First-principles data

| compound | symmetry | system | functional | remark | surface energy σ [J m-2] |
|---|---|---|---|---|---|
| CoMn(210) | Pm-3m | - | r2SCAN meta-GGA | - | 2.39 |
| SnIn2ZnO6(10-14) | R3 | - | r2SCAN+rVV10 | may be polar | 1.58 |
| Li2TeS3(001) | P2_1/c | - | r2SCAN meta-GGA | - | 0.23 |
| ZnCo2Hf2(111) | P4/mbm | - | r2SCAN meta-GGA | - | 2.06 |
| BiMg3Sb(0001) | P3m1 | - | r2SCAN+rVV10 | - | 0.50 |
| OsSc3C4(101) | Immm | - | r2SCAN+rVV10 | - | 2.40 |
| Pd2Y3(10-10) | R-3 | - | r2SCAN meta-GGA | - | 1.08 |
| Hg3Cd8CrTe12 | P1 | (100) surface | r2SCAN meta-GGA | - | 0.34 |
| Pb4La5(001) | Pnma | - | r2SCAN meta-GGA | - | 0.80 |
| Bi2Si2O7(011) | P2_1/c | - | r2SCAN meta-GGA | perhaps lowered by a distortion | 0.63 |
| Zr3GaO | Cmcm | (010) surface | r2SCAN+rVV10 | - | 1.87 |
| Hf2Be2Ga | P4/mbm | (210) surface | r2SCAN meta-GGA | - | 2.26 |
| RuNbB(201) | Pmma | - | r2SCAN meta-GGA | - | 2.99 |
| Bi4Te3S3 | R3m | (10-17) surface | r2SCAN+rVV10 | - | 0.50 |
| Sb2TeS5(100) | Pmmn | - | r2SCAN+rVV10 | perhaps lowered by a distortion | 0.29 |
| La5As4Se(105) | Immm | - | r2SCAN+rVV10 | - | 0.78 |